Relaxed structures from a DFT study of interstitial O near the interface of amorphous HfO2 on monolayer WS2

They can include metastable forms and reference structures, such as a clean host or a free molecule. Learned potentials proposed many of the starting structures, and made any amorphous part.

A periodic cell (H8Hf46O97S32W16, charge -2), relaxed in r2SCAN+rVV10:
199
Lattice="12.6808 0 0 0 10.9819 0 0 0 19.6542" pbc="T T T"
S 1.514 1.531 1.525
S 4.66 1.536 1.543
S 7.818 1.529 1.51
S 11.02 1.53 1.515
S 9.431 4.247 1.51
S 6.24 4.269 1.524
S 12.612 4.255 1.515
S 1.518 7.009 1.513
S 7.819 7.011 1.496
S 11.019 6.994 1.469
S 3.103 9.778 1.525
S 9.43 9.785 1.49
S 12.625 9.77 1.472
S 3.089 4.275 1.556
S 4.654 7.039 1.552
S 6.245 9.787 1.553
W 9.421 6.099 3.042
W 11.033 8.838 3.018
W 3.081 0.617 3.107
W 6.25 0.625 3.107
W 9.419 0.619 3.063
W 12.603 0.6 3.07
W 1.501 3.352 3.107
W 4.672 3.36 3.111
W 7.837 3.358 3.073
W 11.019 3.356 3.086
W 3.089 6.108 3.112
W 6.252 6.108 3.083
W 12.602 6.096 3.063
W 1.508 8.844 3.064
W 7.842 8.844 3.06
W 4.671 8.857 3.11
S 10.999 1.508 4.639
S 9.425 4.285 4.631
S 1.491 7.022 4.65
S 7.853 7.021 4.626
S 10.997 7.018 4.586
S 9.451 9.735 4.573
S 12.599 9.736 4.603
S 1.475 1.513 4.657
S 4.664 1.531 4.682
S 7.846 1.536 4.651
S 3.089 4.275 4.681
S 6.27 4.284 4.652
S 12.591 4.285 4.654
S 4.686 7.023 4.668
S 3.071 9.758 4.662
S 6.277 9.762 4.664
H 9.111 10.14 6.721
H 9.33 3.348 7.093
H 11.196 7.37 7.109
O 2.528 1.931 7.348
O 3.574 6.551 7.31
O 11.93 10.558 7.326
O 12.19 2.525 7.394
H 6.303 5.364 7.402
O 12.123 7.452 7.365
O 9.185 10.848 7.368
O 6.686 6.252 7.506
O 1.608 4.646 7.622
Hf 10.836 1.162 7.66
O 5.279 3.802 7.674
O 4.277 9.643 7.786
O 9.194 2.757 7.852
O 1.895 9.574 8.013
Hf 3.587 4.736 8.211
O 10.962 4.977 8.166
Hf 3.034 0.304 8.331
O 5.075 0.987 8.268
O 7.583 8.984 8.375
Hf 1.116 2.769 8.498
Hf 0.087 5.725 8.512
Hf 12.651 9.161 8.477
Hf 6.459 2.522 8.631
Hf 3.349 7.938 8.653
Hf 5.939 10.113 8.807
O 1.362 7.319 9.091
O 7.42 0.7 9.224
Hf 7.161 7.072 9.201
O 0.976 0.986 9.364
O 7.511 4.212 9.434
O 9.063 6.393 9.356
O 10.628 8.822 9.396
Hf 9.047 10.064 9.415
O 10.472 0.648 9.522
Hf 9.614 4.379 9.469
O 5.342 8.095 9.481
O 3.065 3.257 9.749
O 3.795 5.916 9.767
O 0.463 4.213 9.872
O 3.138 0.141 10.333
O 12.052 6.533 10.293
O 0.432 9.505 10.424
O 5.745 2.613 10.495
O 10.998 3.139 10.52
O 8.371 8.514 10.797
O 5.805 10.45 10.758
Hf 10.142 7.317 10.9
O 3.105 8.186 10.903
O 6.543 6.113 10.958
O 8.424 2.588 11.067
Hf 0.92 7.659 11.213
Hf 1.07 0.302 11.252
O 10.185 5.296 11.325
O 8.741 10.923 11.312
Hf 10.196 1.557 11.359
Hf 6.915 1.075 11.455
Hf 6.955 4.159 11.508
Hf 4.598 6.631 11.451
Hf 3.662 2.829 11.62
Hf 12.144 4.655 11.595
Hf 4.065 9.953 11.784
O 1.255 5.69 11.968
O 11.579 8.115 12.133
O 11.945 0.685 12.212
O 1.827 2.017 12.167
O 4.938 4.448 12.198
O 5.445 8.275 12.264
O 4.652 1.205 12.4
O 2.135 10.201 12.561
Hf 8.134 9.291 12.718
O 6.779 2.519 13.019
O 9.147 7.389 12.981
O 8.169 4.702 13.064
O 1.424 7.92 13.115
O 7.087 10.945 13.202
O 9.737 1.704 13.34
O 12.302 3.519 13.264
O 3.675 6.568 13.324
O 2.845 3.86 13.517
O 9.854 9.802 13.487
O 4.624 10.074 13.679
O 12.066 6.136 13.77
Hf 1.66 6.068 13.98
Hf 10.954 7.927 14.037
Hf 1.284 2.559 14.117
Hf 11.079 0.328 14.159
O 5.939 6.09 14.206
Hf 5.617 0.752 14.34
Hf 8.392 2.979 14.305
Hf 4.979 8.046 14.298
Hf 7.953 6.31 14.408
Hf 4.57 4.582 14.471
O 7.157 8.437 14.47
Hf 1.549 9.429 14.451
O 12.174 9.571 14.547
O 1.696 0.49 14.736
O 4.685 2.464 15.077
Hf 11.457 4.769 15.233
O 9.908 6.191 15.169
O 3.313 8.793 15.201
O 12.362 1.698 15.33
O 0.845 4.478 15.268
O 1.14 7.466 15.437
O 7.345 1.706 15.489
O 10.077 3.26 15.486
O 7.69 4.524 15.501
O 3.194 5.61 15.561
O 10.067 0.502 15.834
O 9.852 8.719 15.922
O 5.6 10.354 15.929
O 2.195 2.553 16.097
O 5.218 7.763 16.368
O 7.79 6.914 16.506
O 5.21 4.49 16.574
O 11.869 6.404 16.602
Hf 7.008 8.875 16.639
Hf 1.21 0.675 16.763
O 1.513 9.625 16.8
Hf 11.13 2.047 17.034
Hf 3.837 9.445 17.011
Hf 4.159 2.412 17.058
Hf 10.067 7.095 17.137
O 11.775 4.002 17.174
Hf 1.171 3.936 17.266
Hf 7.11 5.058 17.33
Hf 0.728 7.668 17.312
O 8 10.5 17.299
O 3.25 0.506 17.375
Hf 7.622 1.526 17.449
Hf 10.165 10.159 17.403
O 11.963 0.118 17.451
Hf 3.705 5.92 17.467
O 1.55 5.846 17.911
O 2.999 7.826 17.93
O 5.715 1.613 17.973
O 0.514 2.179 18.04
O 11.514 8.45 17.972
O 7.75 3.419 18.113
O 3.195 3.924 18.071
O 9.645 1.305 18.201
O 9.083 5.631 18.264
O 8.872 8.467 18.322
O 5.63 9.188 18.31
O 5.585 6.067 18.545
H 9.453 4.807 18.602
H 5.72 6.977 18.849
H 5.878 9.977 18.808
H 8.72 8.237 19.242

A periodic cell (H8Hf46O97S32W16), relaxed in r2SCAN+rVV10:
199
Lattice="12.6808 0 0 0 10.9819 0 0 0 19.6542" pbc="T T T"
S 1.303 1.348 1.528
S 4.456 1.353 1.532
S 7.628 1.351 1.506
S 10.82 1.357 1.538
S 2.878 4.09 1.549
S 6.04 4.097 1.517
S 9.237 4.083 1.518
S 12.408 4.084 1.522
S 1.311 6.837 1.518
S 7.629 6.842 1.505
S 10.82 6.829 1.491
S 2.897 9.596 1.526
S 6.044 9.592 1.547
S 9.229 9.606 1.531
S 12.416 9.593 1.494
S 4.449 6.853 1.552
W 2.878 0.437 3.103
W 6.049 0.44 3.094
W 9.215 0.447 3.08
W 12.401 0.422 3.085
W 1.299 3.172 3.108
W 4.469 3.18 3.1
W 7.636 3.185 3.069
W 10.819 3.189 3.097
W 2.883 5.922 3.105
W 6.054 5.929 3.084
W 9.222 5.927 3.058
W 12.403 5.923 3.074
W 1.307 8.669 3.075
W 4.468 8.677 3.109
W 7.633 8.666 3.078
W 10.833 8.663 3.05
S 10.795 1.343 4.649
S 7.632 1.364 4.647
S 6.065 4.102 4.646
S 9.218 4.108 4.639
S 7.648 6.841 4.635
S 10.8 6.837 4.612
S 9.239 9.564 4.601
S 12.404 9.563 4.623
S 1.277 1.332 4.655
S 4.467 1.351 4.667
S 2.891 4.091 4.674
S 12.398 4.112 4.658
S 1.298 6.843 4.653
S 4.476 6.838 4.667
S 2.875 9.582 4.663
S 6.066 9.589 4.667
H 8.935 10.09 6.73
H 11.203 7.459 7.018
H 8.941 3.381 7.106
O 2.387 1.968 7.169
O 11.997 2.548 7.331
O 11.839 10.623 7.306
H 6.208 5.485 7.391
O 12.102 7.525 7.361
O 9.059 10.788 7.383
O 6.679 6.323 7.53
Hf 10.672 1.153 7.561
O 1.624 4.692 7.625
O 5.279 3.866 7.782
O 3.653 6.537 7.838
O 4.293 9.771 7.805
O 8.866 2.824 7.901
O 1.876 9.748 7.952
O 10.973 4.996 8.214
Hf 3.067 0.514 8.294
O 5.13 1.115 8.255
Hf 0.978 2.794 8.331
Hf 3.566 4.641 8.417
Hf 0.087 5.8 8.488
O 7.525 8.972 8.502
Hf 12.644 9.258 8.452
Hf 6.564 2.644 8.671
Hf 3.24 8.22 8.685
Hf 5.954 10.232 8.808
O 1.304 7.453 9.052
O 7.422 0.742 9.277
O 0.979 1.058 9.3
Hf 7.154 7.027 9.264
O 9.092 6.46 9.39
O 10.646 8.871 9.434
O 10.395 0.71 9.463
O 7.449 4.444 9.535
Hf 9.602 4.435 9.509
Hf 9.046 10.058 9.452
O 3.019 2.917 9.567
O 5.253 7.993 9.607
O 0.53 4.239 9.826
O 3.112 0.009 10.263
O 12.07 6.546 10.299
O 3.853 5.165 10.386
O 0.441 9.598 10.395
O 11.041 3.182 10.487
O 5.785 2.67 10.557
O 5.766 10.488 10.738
O 3.055 8.195 10.81
Hf 10.177 7.347 10.935
O 8.415 8.55 10.881
O 8.459 2.669 10.989
Hf 1.104 0.407 11.18
O 6.538 6.231 11.153
Hf 0.876 7.74 11.218
Hf 10.239 1.605 11.32
O 10.219 5.321 11.344
Hf 4.589 6.83 11.334
Hf 6.969 1.079 11.432
O 8.775 10.973 11.357
Hf 3.624 3.213 11.475
Hf 12.208 4.677 11.538
Hf 7.009 4.212 11.607
Hf 4.007 10.115 11.829
O 1.284 5.746 11.926
O 1.952 2.119 12.109
O 11.639 8.173 12.135
O 12.005 0.771 12.157
O 4.683 1.325 12.231
O 5.181 4.233 12.507
O 5.217 8.565 12.471
O 2.099 10.239 12.511
Hf 8.24 9.329 12.775
O 9.254 7.428 13.028
O 7.019 2.39 13.104
O 8.273 4.729 13.122
O 1.544 7.948 13.079
O 6.926 10.821 13.128
O 3.808 6.531 13.222
O 9.861 1.784 13.318
O 12.42 3.617 13.259
O 4.274 0.502 13.405
O 2.87 4.013 13.505
O 9.937 9.897 13.514
O 12.198 6.249 13.826
Hf 1.772 6.092 13.932
Hf 11.217 0.41 14.14
Hf 1.389 2.627 14.084
Hf 11.041 7.98 14.073
O 6.061 6.024 14.331
Hf 5.07 7.812 14.35
Hf 8.606 3.075 14.353
O 7.21 8.383 14.449
Hf 1.626 9.466 14.42
Hf 6.045 0.97 14.55
Hf 4.665 4.542 14.506
Hf 8.084 6.345 14.48
O 12.258 9.617 14.535
O 1.708 0.554 14.67
O 3.605 9.159 14.865
O 4.873 2.546 15.139
O 10.025 6.235 15.212
O 12.476 1.828 15.321
O 0.99 4.564 15.285
Hf 11.616 4.852 15.253
O 1.391 7.539 15.417
O 10.25 3.33 15.508
O 3.396 5.788 15.541
O 7.605 1.819 15.626
O 7.858 4.569 15.589
O 5.782 10.386 15.726
O 10.221 0.582 15.815
O 9.952 8.756 15.906
O 2.352 2.629 16.063
O 5.27 7.867 16.393
O 7.875 6.984 16.545
O 12.024 6.517 16.571
Hf 7.117 8.945 16.648
Hf 1.344 0.755 16.703
O 5.327 4.533 16.656
O 1.685 9.699 16.672
Hf 3.925 9.534 16.882
Hf 11.294 2.124 17.044
Hf 4.286 2.487 17.115
O 11.914 4.098 17.202
Hf 10.208 7.165 17.169
O 8.124 10.577 17.222
O 3.39 0.567 17.309
Hf 1.309 4.005 17.268
Hf 0.881 7.744 17.28
O 12.126 0.172 17.395
Hf 7.232 5.116 17.395
Hf 10.31 10.227 17.363
Hf 3.828 6.005 17.484
Hf 7.801 1.601 17.611
O 3.095 7.942 17.843
O 1.691 5.931 17.889
O 11.643 8.537 17.945
O 5.84 1.597 17.966
O 0.647 2.239 18.003
O 3.297 3.994 18.087
O 9.813 1.334 18.22
O 7.84 3.486 18.236
O 5.68 9.493 18.186
O 9.217 5.69 18.267
O 8.992 8.557 18.295
H 5.857 10.376 18.549
O 5.701 6.155 18.553
H 9.6 4.905 18.677
H 5.852 6.974 19.04
H 8.879 8.458 19.246

A periodic cell (H8Hf46O97S32W16), relaxed in r2SCAN+rVV10:
199
Lattice="12.6808 0 0 0 10.9819 0 0 0 19.6542" pbc="T T T"
S 1.372 1.413 1.537
S 4.52 1.418 1.544
S 7.687 1.413 1.512
S 10.887 1.418 1.535
S 9.299 4.139 1.52
S 12.476 4.143 1.526
S 6.103 4.154 1.526
S 1.378 6.897 1.52
S 7.69 6.899 1.502
S 10.884 6.885 1.486
S 2.964 9.662 1.53
S 6.108 9.662 1.548
S 9.295 9.671 1.512
S 12.484 9.657 1.49
S 2.946 4.153 1.561
S 4.514 6.917 1.555
W 10.896 8.725 3.039
W 2.944 0.499 3.112
W 6.113 0.504 3.103
W 9.281 0.506 3.075
W 12.466 0.484 3.088
W 1.363 3.235 3.118
W 4.535 3.243 3.113
W 7.7 3.244 3.076
W 10.883 3.248 3.097
W 2.949 5.988 3.112
W 6.118 5.991 3.087
W 9.285 5.987 3.056
W 12.467 5.984 3.074
W 1.373 8.729 3.074
W 4.534 8.74 3.111
W 7.701 8.729 3.069
S 10.856 1.402 4.649
S 9.284 4.17 4.641
S 7.714 6.906 4.632
S 10.863 6.902 4.605
S 9.307 9.623 4.589
S 12.466 9.62 4.618
S 1.341 1.394 4.665
S 4.532 1.412 4.679
S 7.702 1.422 4.652
S 2.956 4.159 4.686
S 6.132 4.167 4.654
S 12.457 4.175 4.662
S 1.359 6.907 4.656
S 4.546 6.904 4.668
S 2.939 9.641 4.666
S 6.136 9.648 4.667
H 9.015 10.088 6.719
H 11.241 7.416 7.011
H 8.981 3.4 7.176
O 2.465 2.047 7.253
O 11.842 10.651 7.279
O 12.014 2.571 7.352
H 6.263 5.412 7.419
O 12.121 7.503 7.397
O 9.099 10.779 7.386
O 6.703 6.272 7.539
Hf 10.676 1.192 7.587
O 1.561 4.761 7.639
O 3.609 6.598 7.646
O 5.294 3.864 7.808
O 4.279 9.773 7.824
O 8.907 2.802 7.94
O 1.879 9.766 7.97
Hf 3.071 0.513 8.33
O 5.144 1.079 8.262
Hf 3.558 4.707 8.301
Hf 0.996 2.849 8.361
O 10.993 4.985 8.372
Hf 12.625 9.288 8.414
O 7.551 8.937 8.501
Hf 0.086 5.819 8.612
Hf 6.56 2.586 8.675
Hf 3.238 8.2 8.651
Hf 5.963 10.181 8.826
O 1.287 7.51 9.112
O 7.459 0.662 9.275
O 0.979 1.105 9.303
Hf 7.177 6.993 9.266
O 9.097 6.423 9.447
O 10.672 8.829 9.431
Hf 9.067 10.036 9.444
O 10.427 0.704 9.482
O 2.944 3.179 9.615
O 7.446 4.411 9.576
Hf 9.587 4.391 9.635
O 5.273 8.021 9.567
O 0.546 4.244 9.922
O 3.667 5.538 10.187
O 3.103 0.176 10.325
O 0.389 9.712 10.36
O 5.908 2.539 10.538
O 12.181 6.544 10.498
O 11.083 3.174 10.617
O 5.732 10.506 10.75
O 3.073 8.332 10.796
O 8.423 8.523 10.885
O 8.51 2.644 11.026
Hf 10.192 7.339 10.97
O 6.494 6.208 11.129
Hf 1.113 0.528 11.202
Hf 0.85 7.973 11.211
Hf 4.614 6.935 11.327
Hf 7.019 1.034 11.431
Hf 10.255 1.56 11.364
O 10.232 5.329 11.403
O 8.817 10.92 11.357
Hf 2.942 3.957 11.486
Hf 6.85 4.145 11.586
Hf 12.178 4.658 11.671
Hf 3.981 10.13 11.832
O 1.504 5.37 12.007
O 1.746 2.291 12.121
O 11.999 0.746 12.231
O 11.615 8.272 12.165
O 4.891 4.247 12.312
O 5.204 8.576 12.5
O 1.996 10.194 12.47
O 4.615 1.096 12.642
Hf 8.24 9.28 12.791
O 9.265 7.382 13.02
O 6.899 2.409 13.077
O 8.196 4.67 13.071
O 1.512 7.854 13.057
O 6.995 10.804 13.15
O 3.752 6.522 13.171
O 9.792 1.688 13.35
O 12.269 3.564 13.406
O 9.919 9.831 13.571
O 4.187 0.086 13.669
O 2.787 3.988 13.718
O 12.172 6.138 13.671
Hf 1.789 6.05 14.016
Hf 11.042 7.922 14.098
Hf 11.171 0.349 14.185
Hf 1.297 2.586 14.171
O 6.017 5.949 14.226
Hf 8.533 3.016 14.329
Hf 8.046 6.279 14.43
Hf 5.026 7.742 14.365
O 7.18 8.306 14.42
Hf 1.594 9.429 14.409
Hf 5.925 0.906 14.469
Hf 4.637 4.461 14.474
O 12.235 9.559 14.591
O 1.635 0.518 14.683
O 3.534 9.034 14.917
O 4.789 2.49 15.148
Hf 11.555 4.768 15.206
O 9.985 6.155 15.165
O 0.934 4.546 15.347
O 12.416 1.771 15.395
O 1.348 7.513 15.401
O 10.17 3.267 15.522
O 7.788 4.516 15.547
O 3.429 5.812 15.506
O 7.519 1.751 15.577
O 5.761 10.305 15.743
O 10.171 0.524 15.861
O 9.898 8.701 15.922
O 2.257 2.57 16.129
O 11.974 6.544 16.43
O 5.258 7.783 16.396
O 7.85 6.916 16.508
O 5.28 4.489 16.63
Hf 7.088 8.892 16.628
Hf 1.269 0.705 16.746
O 1.633 9.657 16.678
Hf 3.908 9.495 16.891
Hf 11.213 2.088 17.089
Hf 4.227 2.443 17.12
Hf 10.159 7.096 17.143
O 11.828 4.088 17.201
O 3.336 0.517 17.325
Hf 1.226 3.97 17.319
Hf 0.822 7.718 17.271
O 8.083 10.513 17.261
Hf 7.189 5.064 17.366
Hf 10.252 10.168 17.406
O 12.063 0.118 17.455
Hf 3.799 5.975 17.475
Hf 7.736 1.543 17.558
O 3.067 7.9 17.837
O 1.624 5.91 17.875
O 5.789 1.574 17.966
O 11.601 8.45 17.966
O 0.548 2.205 18.05
O 3.245 3.98 18.078
O 9.739 1.283 18.246
O 7.818 3.431 18.182
O 5.66 9.376 18.202
O 9.164 5.642 18.263
O 8.956 8.477 18.305
O 5.662 6.092 18.551
H 5.863 10.223 18.624
H 9.537 4.847 18.661
H 5.82 6.932 19.001
H 8.829 8.287 19.239

A periodic cell (H8Hf46O97S32W16), relaxed in r2SCAN+rVV10:
199
Lattice="12.6808 0 0 0 10.9819 0 0 0 19.6542" pbc="T T T"
S 1.394 1.379 1.518
S 4.541 1.383 1.526
S 7.708 1.379 1.492
S 10.908 1.384 1.514
S 2.968 4.121 1.549
S 6.125 4.12 1.509
S 9.321 4.106 1.501
S 12.499 4.112 1.509
S 1.4 6.865 1.511
S 4.531 6.885 1.548
S 7.712 6.866 1.489
S 10.908 6.851 1.472
S 2.984 9.628 1.517
S 6.127 9.623 1.525
S 9.319 9.633 1.495
S 12.508 9.62 1.476
W 9.309 5.953 3.04
W 10.919 8.69 3.024
W 2.965 0.466 3.096
W 6.135 0.468 3.082
W 9.302 0.472 3.055
W 12.488 0.45 3.068
W 1.385 3.201 3.102
W 4.558 3.207 3.097
W 7.723 3.21 3.057
W 10.906 3.215 3.077
W 2.969 5.954 3.103
W 6.14 5.955 3.072
W 12.489 5.951 3.062
W 1.394 8.696 3.064
W 4.556 8.708 3.098
W 7.721 8.695 3.053
S 1.361 1.36 4.647
S 7.723 1.387 4.632
S 10.879 1.369 4.628
S 6.157 4.131 4.637
S 9.307 4.135 4.622
S 12.478 4.139 4.646
S 1.379 6.873 4.646
S 7.736 6.872 4.617
S 10.884 6.868 4.593
S 9.327 9.59 4.571
S 12.485 9.59 4.605
S 4.556 1.376 4.662
S 2.978 4.123 4.673
S 4.57 6.87 4.655
S 2.962 9.61 4.654
S 6.158 9.615 4.651
H 9.029 10.103 6.681
H 11.264 7.416 7.024
O 2.454 1.996 7.225
H 9.02 3.423 7.165
O 12.072 2.572 7.342
O 11.912 10.642 7.296
O 9.155 10.786 7.349
H 6.288 5.45 7.412
O 12.146 7.49 7.409
Hf 10.741 1.185 7.549
O 1.579 4.75 7.631
O 6.686 6.326 7.551
O 3.62 6.636 7.575
O 5.315 3.887 7.747
O 4.303 9.754 7.832
O 8.933 2.829 7.93
O 1.911 9.737 7.997
O 5.156 1.083 8.232
Hf 3.589 4.755 8.241
Hf 3.089 0.479 8.311
Hf 1.051 2.833 8.361
O 11.042 4.951 8.403
O 7.559 8.97 8.475
Hf 12.663 9.27 8.455
Hf 6.564 2.607 8.631
Hf 0.113 5.814 8.601
Hf 3.277 8.171 8.693
Hf 5.977 10.205 8.828
O 1.31 7.483 9.111
O 7.491 0.693 9.225
O 1.021 1.104 9.331
Hf 7.177 7.046 9.275
O 10.472 0.728 9.444
O 9.1 6.422 9.431
O 10.696 8.843 9.425
Hf 9.099 10.057 9.402
O 3.008 3.205 9.55
O 7.435 4.429 9.554
Hf 9.577 4.392 9.637
O 5.273 8.05 9.613
O 0.702 4.255 10.014
O 3.624 5.628 10.1
O 3.145 0.143 10.303
O 0.456 9.669 10.407
O 5.921 2.562 10.497
O 12.149 6.537 10.455
O 11.14 3.203 10.591
O 5.788 10.57 10.752
O 3.058 8.256 10.856
O 8.424 8.55 10.851
O 8.561 2.676 10.989
Hf 10.184 7.352 10.957
O 6.512 6.254 11.123
Hf 1.158 0.503 11.227
Hf 0.881 7.879 11.23
Hf 10.313 1.578 11.326
O 8.887 10.941 11.292
Hf 7.105 1.085 11.369
Hf 2.778 4.05 11.369
O 10.22 5.332 11.412
Hf 4.597 6.873 11.411
Hf 6.782 4.195 11.537
Hf 12.159 4.695 11.669
Hf 4.03 10.143 11.814
O 1.471 5.584 11.979
O 1.755 2.319 12.097
O 11.62 8.253 12.148
O 12.029 0.758 12.227
O 4.794 4.474 12.194
O 5.258 8.599 12.493
O 2.1 10.27 12.546
Hf 8.235 9.326 12.762
O 4.506 0.657 12.957
O 6.784 2.494 13
O 8.142 4.697 13.023
O 9.267 7.403 12.984
O 1.464 7.935 13.107
O 7.144 10.949 13.108
O 9.782 1.718 13.299
O 3.732 6.633 13.3
O 12.283 3.602 13.384
O 9.931 9.846 13.535
O 2.722 4.088 13.645
O 12.165 6.173 13.691
Hf 1.746 6.116 14.051
Hf 11.03 7.967 14.072
Hf 11.152 0.384 14.166
Hf 1.309 2.62 14.165
O 5.992 6.046 14.242
Hf 5.839 1.034 14.321
Hf 8.501 3.038 14.278
Hf 8.042 6.293 14.381
Hf 5.07 7.898 14.401
O 7.254 8.322 14.422
Hf 1.592 9.484 14.438
Hf 4.569 4.593 14.456
O 12.222 9.61 14.594
O 1.684 0.559 14.727
O 3.517 9.101 14.974
O 4.735 2.632 15.09
O 9.975 6.198 15.148
Hf 11.527 4.793 15.195
O 5.97 10.09 15.244
O 0.898 4.568 15.349
O 12.396 1.792 15.366
O 7.468 1.819 15.519
O 10.138 3.292 15.463
O 7.779 4.543 15.5
O 1.327 7.559 15.453
O 3.325 5.778 15.585
O 10.131 0.562 15.828
O 9.858 8.733 15.918
O 5.009 10.975 15.942
O 2.225 2.605 16.127
O 5.252 7.872 16.439
O 11.95 6.551 16.463
O 7.853 6.903 16.498
O 5.266 4.554 16.625
Hf 7.132 8.832 16.672
O 1.587 9.684 16.749
Hf 1.229 0.748 16.781
Hf 3.758 9.526 17.001
Hf 11.163 2.114 17.055
Hf 4.2 2.458 17.086
Hf 10.133 7.122 17.133
O 11.775 4.105 17.177
O 8.018 10.556 17.169
Hf 1.183 3.995 17.316
Hf 7.18 5.07 17.333
Hf 0.773 7.718 17.316
O 12.01 0.147 17.437
Hf 10.201 10.213 17.383
O 3.201 0.592 17.51
Hf 7.699 1.583 17.495
Hf 3.769 5.954 17.525
O 1.566 5.905 17.926
O 3.017 7.875 17.915
O 5.781 1.691 18.002
O 0.478 2.243 18.046
O 11.533 8.476 17.98
O 7.886 3.457 18.119
O 3.223 3.974 18.076
O 5.636 9.559 18.112
O 9.693 1.278 18.214
O 9.143 5.699 18.288
O 8.842 8.516 18.266
H 5.824 10.439 18.474
O 5.669 6.079 18.552
H 9.518 4.899 18.675
H 5.828 6.818 19.15
H 8.7 8.325 19.199

A periodic cell (H8Hf46O97S32W16), relaxed in r2SCAN+rVV10:
199
Lattice="12.6808 0 0 0 10.9819 0 0 0 19.6542" pbc="T T T"
S 1.406 1.404 1.528
S 4.551 1.409 1.533
S 7.718 1.403 1.496
S 10.921 1.408 1.519
S 6.134 4.145 1.511
S 9.332 4.128 1.502
S 12.512 4.135 1.514
S 1.412 6.889 1.512
S 4.544 6.909 1.545
S 7.721 6.891 1.487
S 10.918 6.876 1.471
S 12.519 9.647 1.478
S 2.995 9.654 1.52
S 6.139 9.652 1.533
S 9.329 9.66 1.496
S 2.978 4.145 1.555
W 9.318 5.977 3.038
W 10.929 8.715 3.024
W 2.977 0.49 3.103
W 6.146 0.494 3.088
W 9.313 0.497 3.058
W 12.498 0.475 3.075
W 1.396 3.226 3.11
W 4.569 3.233 3.102
W 7.733 3.235 3.058
W 10.916 3.238 3.081
W 2.982 5.98 3.105
W 6.15 5.981 3.072
W 12.5 5.975 3.063
W 1.405 8.721 3.065
W 4.568 8.732 3.099
W 7.734 8.72 3.054
S 7.736 1.413 4.636
S 10.887 1.393 4.634
S 6.169 4.158 4.639
S 9.317 4.16 4.624
S 12.486 4.165 4.65
S 1.39 6.898 4.647
S 7.747 6.896 4.617
S 10.892 6.891 4.588
S 9.339 9.615 4.575
S 12.496 9.612 4.606
S 1.372 1.384 4.655
S 4.567 1.403 4.668
S 2.992 4.15 4.677
S 4.582 6.896 4.656
S 2.973 9.632 4.657
S 6.17 9.639 4.654
H 9.016 10.095 6.707
H 11.201 7.47 6.988
O 2.513 2.043 7.235
H 9.018 3.388 7.184
O 12.054 2.556 7.342
O 11.86 10.625 7.274
H 6.305 5.406 7.433
O 12.09 7.524 7.36
O 9.122 10.78 7.377
Hf 10.712 1.177 7.577
O 1.57 4.748 7.563
O 6.706 6.285 7.559
O 3.635 6.62 7.584
O 5.324 3.861 7.76
O 4.289 9.763 7.834
O 8.934 2.784 7.942
O 1.889 9.724 7.95
Hf 3.581 4.723 8.194
Hf 3.066 0.481 8.309
O 5.146 1.07 8.272
Hf 1.039 2.835 8.342
O 10.959 4.966 8.322
Hf 12.634 9.265 8.426
Hf 0.059 5.808 8.523
O 7.549 8.953 8.495
Hf 3.232 8.184 8.642
Hf 6.561 2.568 8.667
Hf 5.957 10.187 8.866
O 1.278 7.47 9.056
O 1.025 1.033 9.214
O 7.474 0.661 9.274
Hf 7.19 7.022 9.275
O 10.682 8.82 9.438
Hf 9.079 10.031 9.433
O 10.459 0.686 9.472
O 3.002 3.246 9.548
O 9.093 6.4 9.466
O 7.453 4.383 9.571
Hf 9.591 4.373 9.626
O 5.285 8.067 9.587
O 0.562 4.291 9.832
O 3.678 5.605 10.107
O 3.121 0.179 10.323
O 12.138 6.514 10.419
O 0.438 9.644 10.386
O 5.919 2.528 10.533
O 11.115 3.146 10.567
O 3.035 8.279 10.778
O 5.749 10.552 10.796
O 8.421 8.516 10.875
O 8.53 2.64 11.04
Hf 10.201 7.311 10.973
Hf 1.087 0.463 11.147
O 6.487 6.214 11.112
Hf 0.873 7.835 11.206
Hf 10.272 1.549 11.346
Hf 4.618 6.984 11.319
O 8.842 10.912 11.34
Hf 7.06 1.048 11.449
Hf 2.924 4.12 11.355
O 10.269 5.284 11.413
O 1.245 2.757 11.479
Hf 6.825 4.148 11.566
Hf 12.219 4.599 11.632
O 1.474 5.566 11.904
Hf 3.974 10.18 11.869
O 12.002 0.727 12.216
O 11.636 8.212 12.16
O 4.846 4.272 12.263
O 1.989 1.901 12.456
O 5.197 8.601 12.512
O 2.029 10.232 12.52
Hf 8.241 9.285 12.783
O 9.264 7.379 13.016
O 4.527 0.606 13.065
O 6.824 2.435 13.059
O 8.173 4.674 13.05
O 1.496 7.895 13.076
O 3.736 6.536 13.151
O 7.118 10.87 13.215
O 9.793 1.696 13.333
O 12.31 3.596 13.454
O 9.941 9.821 13.544
O 2.688 4.064 13.63
O 12.204 6.157 13.725
Hf 1.742 6.084 14.015
Hf 11.044 7.931 14.093
Hf 11.154 0.354 14.176
O 5.995 5.938 14.214
Hf 1.304 2.613 14.325
Hf 8.517 3.018 14.306
Hf 4.581 4.474 14.416
Hf 8.034 6.279 14.412
Hf 4.998 7.739 14.361
O 7.162 8.307 14.409
Hf 1.59 9.463 14.422
Hf 5.868 0.892 14.472
O 12.231 9.582 14.598
O 1.713 0.535 14.786
O 3.538 9.091 14.882
O 4.721 2.51 15.133
Hf 11.548 4.779 15.225
O 9.981 6.169 15.159
O 12.418 1.751 15.427
O 0.933 4.569 15.422
O 1.355 7.535 15.427
O 10.164 3.266 15.504
O 7.804 4.529 15.533
O 3.414 5.823 15.486
O 7.493 1.799 15.56
O 5.688 10.305 15.703
O 10.164 0.533 15.854
O 9.886 8.711 15.91
O 2.234 2.604 16.206
O 5.235 7.79 16.385
O 11.962 6.55 16.461
O 7.832 6.923 16.492
O 5.268 4.492 16.614
Hf 7.073 8.888 16.606
O 1.625 9.661 16.722
Hf 1.264 0.701 16.819
Hf 3.889 9.514 16.888
Hf 11.191 2.09 17.1
Hf 4.228 2.487 17.125
Hf 10.138 7.11 17.138
O 11.792 4.091 17.226
O 8.052 10.528 17.192
Hf 7.177 5.067 17.345
Hf 0.803 7.731 17.29
O 3.333 0.535 17.358
Hf 1.19 4.002 17.395
Hf 10.226 10.176 17.4
O 12.038 0.122 17.482
Hf 7.724 1.559 17.528
Hf 3.794 5.993 17.463
O 3.069 7.909 17.839
O 5.782 1.589 17.949
O 1.607 5.938 17.917
O 11.562 8.466 17.973
O 0.515 2.217 18.095
O 3.242 4.018 18.096
O 9.71 1.272 18.241
O 7.817 3.441 18.166
O 5.65 9.405 18.175
O 9.138 5.666 18.263
O 8.899 8.501 18.278
O 5.657 6.1 18.532
H 5.855 10.257 18.589
H 9.514 4.873 18.665
H 5.816 6.93 18.998
H 8.758 8.305 19.21
